## low-density a-InGaZnO4 (ρ = 4.75 g/cm³), Ga atom (bonded to 4 O and 1 H; to 4 O without the defect; 2.00 Å from the defect) at interstitial H (charge -1; as H on metal; nearest metals Ga at 1.6 Å, Ga at 2.0 Å, Ga at 2.8 Å, Zn at 3.3 Å and In at 3.4 Å)
HSE06 on r²SCAN geometries results
remark: such values missed their lab check; a learned potential made the glass; usually not the lowest form at this charge
NQCC C_Q for Ga-71: -17.3 MHz